Calculated properties

formula & system & theory & remark & shortest distance from the molecule's H to the surface's O [Å] & net Bader charge of the adsorbed molecule [e] \\
\hline
amorphous SiO2 film surface with an areal OH density of 4.1/nm² & H2 adsorbed on a full inhibitor layer of pivalic acid (bound by tBuCOOH + OH* → C5H9O2* + H2O; 2.8 per nm²), 1.45 nm² supercell & r2SCAN+rVV10 & one patch of a glass that a learned potential made; the slab has a lower form & 2.75 & 0.00 \\